Ir2N (No. 194)
functional: PET-MAD-S 1.6 (machine-learned potential)
lowest q = 0 optical phonon frequency ν_opt (minus sign if imaginary): -52.81 1/cm